Ir4Zn3Al [Im-3m]
functional: r²SCAN
mass per unit volume: 15.27 g/cm³
formation energy ΔE_cp relative to the most competing phases: 44 meV atom⁻¹
cohesive energy: 4.98 eV per atom
total DOS at the Fermi energy: 0.38 per eV per atom

orthorhombic Mg-In-Ga compound MgIn5Ga [#57]
functional: r²SCAN
mass per unit volume: 6.48 g/cm³
cohesive energy: 2.37 eV per atom
total DOS at the Fermi energy: 0.43 per eV per atom

hexagonal lutetium hafnium lead carbide (LuHfPbC) [#186]
functional: GGA-PBEsol
mass per unit volume: 12.68 g/cm³
formation energy ΔE_cp relative to the most competing phases: 46 meV atom⁻¹
total DOS at the Fermi energy: 0.24 per eV per atom

monoclinic iron chromium titanium oxide (Fe2CrTi2O8) [#7]
functional: r²SCAN+U
mass per unit volume: 4.85 g/cm³
formation energy ΔE_cp relative to the most competing phases: 65 meV atom⁻¹

tetragonal ordered MgGa0.75Al0.25 [#140]
functional: r²SCAN
mass per unit volume: 3.67 g/cm³
cohesive energy: 2.48 eV per atom
total DOS at the Fermi energy: 0.432 per eV per atom

L12 ScAl3 [Pm-3m]
functional: r²SCAN
mass per unit volume: 3.06 g/cm³
formation energy ΔE_cp relative to the most competing phases: -83 meV atom⁻¹
cohesive energy: 4.18 eV per atom
total DOS at the Fermi energy: 0.30 per eV per atom
experiment: density = 3.032 g/cm³ (X-ray density)

tetragonal Ga4GeN5 [#82]
functional: r²SCAN+rVV10
mass per unit volume: 6.06 g/cm³
formation energy ΔE_cp relative to the most competing phases: 178 meV atom⁻¹
cohesive energy: 4.45 eV per atom
total DOS at the Fermi energy: 0.16 per eV per atom

cubic magnesium titanium oxide (Mg6TiO8) [#225]
functional: r²SCAN
mass per unit volume: 3.57 g/cm³
formation energy ΔE_cp relative to the most competing phases: 32 meV atom⁻¹
cohesive energy: 5.54 eV per atom

hexagonal Sc2O2S [#194]
functional: r²SCAN
mass per unit volume: 3.77 g/cm³

monoclinic Ba2Hf2Ge3O12 [#4]
functional: r²SCAN
mass per unit volume: 6.15 g/cm³
formation energy ΔE_cp relative to the most competing phases: 14 meV atom⁻¹
cohesive energy: 6.09 eV per atom

tetragonal BeSbAs [#92]
functional: r²SCAN
mass per unit volume: 4.95 g/cm³
formation energy ΔE_cp relative to the most competing phases: 19 meV atom⁻¹
cohesive energy: 3.19 eV per atom

monoclinic iron niobium oxide (FeNbO4) [#12]
functional: r²SCAN+U
mass per unit volume: 4.60 g/cm³
formation energy ΔE_cp relative to the most competing phases: -17 meV atom⁻¹

orthorhombic Ba4Sr4PbFe4Hf2O16Br6 [#53]
functional: r²SCAN+U
mass per unit volume: 5.86 g/cm³
formation energy ΔE_cp relative to the most competing phases: 45 meV atom⁻¹

AlSeBr [P3m1]
functional: r²SCAN+rVV10
mass per unit volume: 3.77 g/cm³
formation energy ΔE_cp relative to the most competing phases: -12 meV atom⁻¹
cohesive energy: 3.76 eV per atom
experiment: AlSeBr (monoclinic, P21/m): density = 2.98 g/cm³

tetragonal Ta-Cu compound TaCu3 [#123]
functional: r²SCAN
mass per unit volume: 11.76 g/cm³
formation energy ΔE_cp relative to the most competing phases: 90 meV atom⁻¹
cohesive energy: 4.82 eV per atom
total DOS at the Fermi energy: 0.64 per eV per atom

orthorhombic niobium gallium carbide (Nb3GaC) [#63]
functional: r²SCAN
mass per unit volume: 8.05 g/cm³
formation energy ΔE_cp relative to the most competing phases: -26 meV atom⁻¹
cohesive energy: 6.53 eV per atom
total DOS at the Fermi energy: 0.46 per eV per atom

zircon-type LuVO4
functional: r²SCAN+U
mass per unit volume: 6.29 g/cm³
formation energy ΔE_cp relative to the most competing phases: -194 meV atom⁻¹
experiment: density = 6.266 g/cm³ (zircon-type, single crystal, 296 K, X-ray density, single-crystal X-ray diffraction)

tetragonal YHfZr4GeNbO16 [#111]
functional: r²SCAN
mass per unit volume: 6.42 g/cm³
formation energy ΔE_cp relative to the most competing phases: 27 meV atom⁻¹
cohesive energy: 7.13 eV per atom

tetragonal lithium lanthanum aluminum selenide (Li2LaAlSe4) [#121]
functional: r²SCAN
mass per unit volume: 4.48 g/cm³
formation energy ΔE_cp relative to the most competing phases: 33 meV atom⁻¹
cohesive energy: 4.20 eV per atom

cubic Ag-Hg compound Ag3Hg [#221]
functional: r²SCAN
mass per unit volume: 11.89 g/cm³
formation energy ΔE_cp relative to the most competing phases: 10 meV atom⁻¹
cohesive energy: 2.25 eV per atom
total DOS at the Fermi energy: 0.27 per eV per atom
experiment: Ag3Hg (luanheite, hexagonal): density = 12.5 g/cm³

hexagonal sodium platinum sulfide (NaPt2S3) [#186]
functional: optB86b-vdW
mass per unit volume: 6.96 g/cm³
formation energy ΔE_cp relative to the most competing phases: -4 meV atom⁻¹

rhombohedral ScCm7Mo6O30 [#148]
functional: r²SCAN+U
mass per unit volume: 7.93 g/cm³
formation energy ΔE_cp relative to the most competing phases: 127 meV atom⁻¹

tetragonal Y2Sn2O5S2 [#139]
functional: r²SCAN+rVV10
mass per unit volume: 5.24 g/cm³
formation energy ΔE_cp relative to the most competing phases: 155 meV atom⁻¹
cohesive energy: 5.64 eV per atom

tetragonal iron ruthenium silicide (Fe4RuSi5) [#123]
functional: r²SCAN
mass per unit volume: 7.26 g/cm³
formation energy ΔE_cp relative to the most competing phases: 43 meV atom⁻¹